{"compound": "Sb substituting for Si at the coincidence interface of tetragonal WSi2(110) with Si-terminated 3C-SiC(111)", "system": "Γ = 1/0.71 atoms/nm², 4:9 interface supercell, twisted by 0.2°, SiC lattice strained -1.7% and -2.5%", "method": "r²SCAN", "remark": "this method missed its lab check; an idealized interface, with no sites tried inside the SiC; includes a transfer of charge that parted faces wouldn't have", "Rice-Wang ΔW_sep per solute, solute retained on the cleaved SiC surface (< 0 embrittling) [eV]": -2.10, "ΔW_sep (solute on the SiC fracture surface) [J/m2]": -0.47}
{"compound": "non-crystalline Ga2O3", "system": "O atom (bonded to 3 Ga; 2.72 Å from the defect) at interstitial H (charge -1; as H on metal; nearest metals Ga at 1.5 Å, Ga at 3.0 Å, Ga at 3.1 Å, Ga at 3.1 Å and Ga at 3.2 Å)", "method": "LAK on r2SCAN geometries", "remark": "such values missed their lab check; a learned potential made the glass; usually not the lowest form at this charge", "C_Q (e²qQ/h) of ¹⁷O [MHz]": 4.33}